Simulation summary

[HSE06] germanium substituting for gallium near the interface of amorphous Al2O3 on amorphous InGa3Zn2O8, 0.6 Å from interface 1 in a-InGa3Zn2O8, coordinated by 4 O (remark: one site in one model; shallow levels aren't counted): stable charge across the gap of amorphous InGa3Zn2O8 = 1 e